{"formula": "HfF₄(100) plus one HfF₄ unit", "case": "reaction HfH* + F* + SiH4(g) → HfH2* + SiH3F(g) at the added Hf atom (originally bonded to 6 F), cell area 1.52 nm²", "xc": "rev-vdW-DF2//r2SCAN+rVV10", "remark": "not checked against measurements", "reaction energy of the ligand's uptake [eV]": 0.91}